Computed values

Q: What does HISS give for MnInAl$_{2}$ in I4/mmm, tetragonal (remark: doubtful)?
A: The volume is 18.5 Å³/atom.

Task: estimate the GGA-PBEsol result for In$_{3}$P$_{2}$As in I-4m2, tetragonal.
Answer: volume 26.3 Å³/atom